First-principles data

r2SCAN predicts that chlorine at the (11-24)[1-100] symmetric tilt grain boundary in hcp ruthenium (one solute per 0.65 nm² of boundary area) (remark: not checked against measurements; the host has moments that may be an artifact) has a segregation energy to the free surface, referenced to a substitutional solute in bulk Ru, most favourable site on either fracture surface (negative favours segregation) of -6.70 eV.

r2SCAN gives Mg segregant at the Ti-terminated Ru(0001)/TiN(111) coincidence interface (area per solute 1.01 nm², supercell with 16:13 surface cells, rotation angle 13.9°, in-plane strains in TiN of 0.3% and 0.3%) (remark: not checked against measurements; an idealized interface, with no sites tried inside the TiN; the conductor would break within itself first) a ΔE_seg (free surface) for a solute moving from a bulk Ru substitutional site onto the TiN fracture surface, negative if bound of -1.03 eV.

r2SCAN gives Mg at the coincidence interface of Ru(0001) with N-terminated WC-type TaN(0001) (one solute atom per 1.01 nm², matched at 16:13 surface cells, rotated by 13.9°, TaN strained by 2.2% and 2.2%) (remark: not checked against measurements; an idealized interface, with no sites tried inside the TaN; the fracture surfaces are metastable) a ΔE_seg^s, bulk Ru substitutional site → Ru fracture surface (negative if segregation is favored) of -1.67 eV.

r2SCAN gives Mn at the coincidence interface of Ru(0001) with bcc Ta(110) (0.76 nm² of interface per solute atom, supercell with 6:5 surface cells, rotation angle 19.5°, in-plane strains in Ta of 0.2% and -1.8%) (remark: not checked against measurements; an idealized interface, with no sites tried inside the Ta; the conductor would break within itself first) a ΔE_seg^s, bulk Ru substitutional site → Ru fracture surface (negative if segregation is favored) of -0.66 eV.